Calculated properties

The reaction O-H* + Ru(dmpd)2 → O-Ru(dmpd)* + Hdmpd (Ru(dmpd)2 = bis(2,4-dimethylpentadienyl)ruthenium) at a full inhibitor layer of (dimethylamino)trimethylsilane (bound by SiMe3(NMe2) + H* → SiC3H9* + C2H7N; 0.7 per nm²) on SiOCH, modeled as methylated amorphous SiO2 with 2.8 Si-CH3 and 1.4 OH per nm² (1.45 nm² supercell, gas pressure 10 Pa) was studied in transition-state theory on ωB97M-V//r²SCAN+rVV10 (remark: not checked against measurements; one patch of a glass that a learned potential made; the slab may have a lower form; with estimated vibrations), where its Arrhenius activation energy E_a with the adsorbed state as initial state, T = 250 °C equals 1.68 eV, its base-10 logarithm of the unimolecular rate constant from the adsorbed state in s⁻¹ at 250 °C equals -2.2, its common logarithm of the rate coefficient for the reverse process (per second) at 250 °C equals 7.0, its k_B T² d ln k_des/dT for the gaseous product at 250 °C equals 0.78 eV, its log10 of the desorption rate constant of the gaseous product in s⁻¹ at 250 °C equals 12.3 and its log10 of the reactive sticking probability at 250 °C equals -15.1.
Within transition-state theory on r²SCAN+rVV10, the reaction N-H* + MoCl5 → N-MoCl4* + HCl at a full inhibitor layer of benzenethiol (bound by PhSH + NH2* → C6H5S* + NH3; 3.4 per nm²), less one molecule per cell, on amorphous Si3N4 with 4.3 NH2 and 4.3 NH per nm² (1.16 nm² cell, gas at 10 Pa) (remark: not checked against measurements; from a constrained structure, not a true saddle; its edge-sharing tetrahedra may be unusually reactive; one patch of a glass that a learned potential made; the slab has a lower form; with estimated vibrations) is found to have an Arrhenius activation energy E_a with the adsorbed state as initial state, T = 400 °C of 0.50 eV, a log10 A (s⁻¹), reaction from the adsorbed state, 400 °C of 13.2, a base-10 logarithm of the unimolecular rate constant from the adsorbed state in s⁻¹ at 400 °C of 9.5 and a log10 of the reactive sticking probability at 400 °C of -0.6.
The reaction Mo(CO)6 → Mo(CO)5* + CO* at a full inhibitor layer of octylphosphonic acid (bound by OctPO3H2 → PC8H18O3* + ½ H2; 5.4 per nm²), less one molecule per cell, on bare W(110) (1.48 nm² cell, gas at 10 Pa) was studied in transition-state theory on optB88-vdW//r²SCAN+rVV10 (remark: not checked against measurements; from a constrained structure, not a true saddle; the inhibitors move aside, over an unknown barrier; the reference layer relaxed to a lower form; the top may be a constrained point on the way into the layer; with estimated vibrations), where its Arrhenius activation energy E_a with the adsorbed state as initial state, T = 250 °C equals 4.18 eV, its base-10 logarithm of the unimolecular rate constant from the adsorbed state in s⁻¹ at 250 °C equals -28.2 and its log10 of the reactive sticking probability at 250 °C equals -38.9.